Within rVV10, Pt3Ta2S2Se8 (C2/m) is found to have an energy of formation of -0.50 eV/atom.
Within r²SCAN+SOC, Y4AuAl3 (P4/mmm) (remark: doubtful: it includes the strain energy of another functional's geometry) is found to have an energy of formation of -0.57 eV/atom.
Al2Ru5Ta2Ti (P4/mmm) was studied in LDA, where its energy of formation equals -0.62 eV/atom.
Within HSE, φ-Al10Mn3 (remark: doubtful) is found to have an energy of formation of -0.06 eV/atom.
RhCs4O4 (C2/m) was studied in vdW-DF-cx, where its energy of formation equals -1.45 eV/atom.
InNa4Br5 (I4/m) was studied in TM (remark: doubtful: it includes the strain energy of another functional's geometry), where its energy of formation equals -1.51 eV/atom.
CoTa (Cmcm) was studied in PET-OMat-S (machine-learned potential), where its energy of formation equals -0.17 eV/atom.
Within r²SCAN, Ti2TaC3 (P-3m1) is found to have an energy of formation of -0.99 eV/atom.